CaBeZr2N4 [Cmcm, no. 63] / r2SCAN meta-GGA / energy above hull 0.0 meV/atom / cohesive energy 6.26 eV/atom / density 5.06 g/cm³
monoclinic RbKAsH [Cm, monoclinic] / r²SCAN+rVV10 / electrons per atom (filled shells, As 4p) 4.4 / band centre from the valence band top (filled shells, As 4p) -0.83 eV / electrons per atom (filled shells, H 1s) 1.1 / band centre from the valence band top (filled shells, H 1s) -5.91 eV